First-principles data

Formula & Symmetry & System & Method & Lowest optical phonon at the zone centre (negative if imaginary) [cm⁻¹] \\
\hline
orthorhombic Y2ScIrIn3Sn2 & Amm2 & - & GGA-PBEsol & 78.85 \\
tetragonal ordered TiTa0.5Nb0.5CoAl5 & I4/mmm & - & MACE-MPA-0 (machine-learned potential) & 75.06 \\
triclinic Sb2S7 & P-1 & - & PET-OMAD-S+D3(BJ) (machine-learned potential) & 36.74 \\
cubic Rb2LiScH6 & Fm-3m & - & MACE-MPA-0 (machine-learned potential) & 91.19 \\
alpha-lithium nitride & - & under biaxial strain of -2% in the (0001) plane & AM05 & -117.9 \\
SrPd2ZnAl & I-4m2 & - & GGA-PBEsol & 92.02 \\
TaIr7 & Fm-3m & - & GFN1-xTB (tight binding) & 87.03 \\
orthorhombic ordered Hf1.5Ti0.5Fe & Amm2 & - & PET-OMat-S (machine-learned potential) & 104.5 \\